Computed values

NaNb$_2$O$_4$F$_2$ [P3$_2$21]
functional: r2SCAN meta-GGA
calculated density: 4.22 g/cm3
atomization energy per atom: 5.94 eV atom⁻¹
density of states at the Fermi energy: 0.283 per eV per atom

BaLaZrTiN$_4$ [P4mm]
functional: r²SCAN+rVV10
calculated density: 6.16 g/cm3
energy above the convex hull of competing phases: 118 meV/atom
atomization energy per atom: 6.17 eV atom⁻¹
density of states at the Fermi energy: 0.46 per eV per atom

SrCeHf2O7 [Imma]
functional: r2SCAN meta-GGA
calculated density: 7.66 g/cm3
energy above the convex hull of competing phases: 48 meV/atom
atomization energy per atom: 7.15 eV atom⁻¹

Mg$_2$Sb$_2$Te$_5$ [P$\bar{3}$m1]
functional: r2SCAN meta-GGA
calculated density: 5.55 g/cm3
energy above the convex hull of competing phases: 33 meV/atom
atomization energy per atom: 2.72 eV atom⁻¹

Be3Zr2O7 [P-421m]
functional: r2SCAN meta-GGA
calculated density: 4.84 g/cm3
energy above the convex hull of competing phases: 111 meV/atom
atomization energy per atom: 6.80 eV atom⁻¹

BaHo$_2$NiO$_5$ [Immm]
functional: r2SCAN meta-GGA
calculated density: 8.34 g/cm3
energy above the convex hull of competing phases: 7 meV/atom

Lu$_3$HfN$_4$ [Pm$\bar{3}$m]
functional: r2SCAN meta-GGA
calculated density: 12.42 g/cm3
energy above the convex hull of competing phases: 26 meV/atom
atomization energy per atom: 6.85 eV atom⁻¹
density of states at the Fermi energy: 0.12 per eV per atom

LiC$_6$ [R$\bar{3}$m]
functional: r2SCAN meta-GGA
calculated density: 2.22 g/cm3
energy above the convex hull of competing phases: 5 meV/atom
atomization energy per atom: 6.78 eV atom⁻¹
density of states at the Fermi energy: 0.15 per eV per atom

2H-SiC [P63mc]
functional: r2SCAN meta-GGA
calculated density: 3.22 g/cm3
energy above the convex hull of competing phases: -295 meV/atom
atomization energy per atom: 6.44 eV atom⁻¹
measured: density = 3.2 g/cm³ (2H wurtzite, single crystal, X-ray density, X-ray diffraction); SiC (phase not stated): cohesive energy = 1230 kJ/mol

Y$_3$BiN$_2$ [P6$_3$/mmc]
functional: r2SCAN meta-GGA
calculated density: 7.35 g/cm3
energy above the convex hull of competing phases: 181 meV/atom
atomization energy per atom: 5.54 eV atom⁻¹
density of states at the Fermi energy: 0.37 per eV per atom

PtSi3P4 [I-42m]
functional: r2SCAN meta-GGA
calculated density: 4.59 g/cm3
energy above the convex hull of competing phases: 131 meV/atom
atomization energy per atom: 4.43 eV atom⁻¹

Ba$_2$Ti$_3$Nb$_5$O$_{12}$ [P4mm]
functional: r2SCAN meta-GGA
calculated density: 6.38 g/cm3
energy above the convex hull of competing phases: 8 meV/atom
atomization energy per atom: 6.66 eV atom⁻¹
density of states at the Fermi energy: 0.27 per eV per atom

AlAsO4 [Cmmm]
functional: r2SCAN meta-GGA
calculated density: 5.13 g/cm3
energy above the convex hull of competing phases: 11 meV/atom
atomization energy per atom: 5.14 eV atom⁻¹
measured: AlAsO4 (P3121): density = 3.25 g/cm³

Cs$_5$NiO$_2$(O$_2$)$_2$ [P1]
functional: r²SCAN+U
calculated density: 4.55 g/cm3
energy above the convex hull of competing phases: 26 meV/atom

Na$_5$Sc$_3$Se$_4$ [P$\bar{3}$m1]
functional: r2SCAN meta-GGA
calculated density: 2.82 g/cm3
energy above the convex hull of competing phases: 53 meV/atom
atomization energy per atom: 3.50 eV atom⁻¹
density of states at the Fermi energy: 0.47 per eV per atom

Hg2CdSe2S [Cmc21]
functional: r²SCAN+rVV10
calculated density: 7.05 g/cm3
energy above the convex hull of competing phases: 39 meV/atom
atomization energy per atom: 2.27 eV atom⁻¹

AgAlTeS [Cc]
functional: r²SCAN+rVV10
calculated density: 4.85 g/cm3
energy above the convex hull of competing phases: 61 meV/atom
atomization energy per atom: 3.74 eV atom⁻¹

WP6F18 [R-3]
functional: r²SCAN+rVV10
calculated density: 3.31 g/cm3
energy above the convex hull of competing phases: -38 meV/atom
atomization energy per atom: 4.36 eV atom⁻¹

NbGeAs$_3$ [R3m]
functional: HSE06 hybrid DFT
calculated density: 5.87 g/cm3
energy above the convex hull of competing phases: 254 meV/atom

LaCuO$_3$ [Ibca]
functional: r²SCAN+U
calculated density: 5.91 g/cm3
energy above the convex hull of competing phases: 44 meV/atom

MgTe$_9$ [C2]
functional: r²SCAN+rVV10
calculated density: 5.93 g/cm3
energy above the convex hull of competing phases: 32 meV/atom
atomization energy per atom: 2.62 eV atom⁻¹

Ta$_4$Be$_2$C$_5$ [P$\bar{3}$m1]
functional: r2SCAN meta-GGA
calculated density: 12.14 g/cm3
energy above the convex hull of competing phases: 14 meV/atom
atomization energy per atom: 7.61 eV atom⁻¹
density of states at the Fermi energy: 0.22 per eV per atom

TlScTi$_7$O$_{16}$ [P1]
functional: r²SCANh
calculated density: 3.62 g/cm3

Li$_2$CaSe$_2$ [P$\bar{3}$m1]
functional: r²SCAN+rVV10
calculated density: 3.37 g/cm3
energy above the convex hull of competing phases: 3 meV/atom
atomization energy per atom: 3.96 eV atom⁻¹

cupric telluride (CuTe) [Fm$\bar{3}$m]
functional: r²SCAN+rVV10
calculated density: 7.92 g/cm3
energy above the convex hull of competing phases: 74 meV/atom
atomization energy per atom: 3.31 eV atom⁻¹
density of states at the Fermi energy: 0.48 per eV per atom
measured: CuTe (Pmmn): cohesive energy = 578 kJ/mol (heats of formation); CuTe (orthorhombic, Pmmn): density = 7.09 g/cm³ (298 K)

Na2ThBr6 [Pnnm]
functional: r²SCAN+rVV10
calculated density: 4.24 g/cm3
energy above the convex hull of competing phases: 22 meV/atom
atomization energy per atom: 3.82 eV atom⁻¹

half-Heusler VCoGe
functional: r2SCAN meta-GGA
calculated density: 7.41 g/cm3
energy above the convex hull of competing phases: -95 meV/atom
atomization energy per atom: 4.80 eV atom⁻¹

BiGa$_2$Te$_2$ [R3m]
functional: HSE06+D3
calculated density: 6.68 g/cm3

Sc3ZrRu4 [Im-3m]
functional: SCAN
calculated density: 7.99 g/cm3
density of states at the Fermi energy: 0.60 per eV per atom

AgBS2 [Ima2]
functional: r²SCAN+rVV10
calculated density: 4.42 g/cm3
energy above the convex hull of competing phases: -13 meV/atom
atomization energy per atom: 4.27 eV atom⁻¹

Sn$_4$As$_2$Te [R$\bar{3}$m]
functional: r2SCAN meta-GGA
calculated density: 6.50 g/cm3
energy above the convex hull of competing phases: 40 meV/atom
density of states at the Fermi energy: 0.22 per eV per atom

Er$_2$Hg$_3$Ga [P3m1]
functional: r2SCAN meta-GGA
calculated density: 12.19 g/cm3
energy above the convex hull of competing phases: 27 meV/atom
density of states at the Fermi energy: 0.40 per eV per atom